{"formula": "hydroxylated α-Al2O3(0001), with 15.3 bridging OH per nm²", "case": "reaction O-AlEt2* + H2O2 → O-AlEt(OEt)* + H2O (oxidant's insertion; following O-H* + AlEt3 → O-AlEt2* + C2H6; the grafted Al is bonded to one O and one OH of the surface), 1.37 nm² cell", "xc": "HSE06-D3(BJ)//r2SCAN+rVV10", "remark": "not checked against measurements", "adsorption energy prior to reaction, negative for binding [eV]": -0.80, "E_rxn (separated products vs. separated reactants) [eV]": -4.45, "energy change from separated reactants to products still adsorbed on the surface [eV]": -4.92, "energy required to desorb the gaseous product [eV]": 0.47}
{"formula": "(101)-oriented alpha-cristobalite SiO2 with a silanol number of 4.9 OH/nm2 (all single silanols)", "case": "reaction O-Ge(OMe)3* + Te(SiMe3)2 → O-Ge(OMe)2(Te(SiMe3))* + SiMe3(OMe) (ligand swap with a co-reactant; following O-H* + Ge(OMe)4 → O-Ge(OMe)3* + MeOH; the grafted Ge is bonded to one O of the surface), 1.63 nm² surface cell", "xc": "r2SCAN+rVV10", "remark": "not checked against measurements", "adsorption energy prior to reaction (negative values indicate binding) [eV]": -0.82, "energy of reaction ΔE_r (reactants and products both separated) [eV]": -1.15, "reaction energy from separated reactants to separated products at the most favorable site found [eV]": -1.23, "relative energy of the adsorbed product state before desorption (separated reactants = 0) [eV]": -1.67, "ΔE_des (gaseous product) [eV]": 0.52}
{"formula": "bare AlN(10-10)", "case": "reaction PH3(g) → PH2* + H* (dissociative adsorption; PH2 goes to the Al atom and H to the N atom) at two top atoms that face each other across a trough (bare Al and bare N), 1.23 nm² surface cell", "xc": "rev-vdW-DF2//r2SCAN+rVV10", "remark": "not checked against measurements", "adsorption energy prior to reaction (negative values indicate binding) [eV]": -1.08, "ΔE_rxn (separated reactants → product) [eV]": -1.73}
{"formula": "bare Ge(001)-2×1 surface", "case": "reaction Si3H8(g) → SiH(SiH3)2* + H* (dissociative adsorption; SiH(SiH3)2 goes to the Sn atom and H to the Ge atom) at the two atoms of one dimer (bare Ge and bare Sn), surface cell area 2.56 nm²", "xc": "rev-vdW-DF2//r2SCAN+rVV10", "remark": "not checked against measurements", "adsorption energy prior to reaction, negative for binding [eV]": -0.62, "reaction energy ΔE, separated reactants → product, at the most favorable site found [eV]": -1.36}